Formula, Space group, Case, Method, Frequency at which the normalised accumulated lattice thermal conductivity for 100 nm crystallites reaches 50% [1/cm], Frequency at which the normalised accumulated lattice thermal conductivity for 100 nm crystallites reaches 90% [1/cm]
SbO(PO4), C2/c, at 300 K, DFT-r2SCAN, 93, 268
monoclinic Ti(AsO4)F, C2/c, temperature: 300 K, DFT-r2SCAN, 88, 317
delta-Y2S3, -, temperature: 600 K, DFT-r2SCAN, 56, 136
CaHBr, P4/nmm, at 600 K, r²SCAN+rVV10, 73, 187